Compound; System; Functional; Remark; Result
atomic phosphorus adsorbed on CoAl(110) exposing both Al and Co atoms; -; RPBE//rev-vdW-DF2; the same calculation in rev-vdW-DF2 missed its lab check; formation energy referenced to gas-phase PH3 and H2 -1.21 eV
otherwise H-saturated Si(001)(2×1); reaction SiHCl3(g) → SiCl3* + H* (dissociative adsorption) at neighbouring atoms of two dimers in one row (bare Si and bare Si), 2.36 nm² cell; transition-state theory on HSE06-D3(BJ)//r2SCAN+rVV10; r2SCAN+rVV10 missed its lab check on barriers; log10 of the rate constant in s⁻¹ from the adsorbed state at 1000 °C 12.3